Calculated properties

GGA-PBE predicts that ZnCdO2 (space group P4/mmm) (remark: doubtful: the cell and its end members may not have kept one structure) has an enthalpy of mixing ΔH<sub>mix</sub> from the Fm-3m end members CdO and ZnO of 101.8 meV/atom.